DFT results

r2SCAN meta-GGA predicts that a Sr_{Ga} center in beta-gallium sesquioxide (octahedral Ga site, -1 charge state) has a distance from Sr to O (the 5th to 6th nearest O) of 2.44 Å and a stretching force constant between Sr and O (the 5th to 6th nearest O) of 3.5 eV/Å².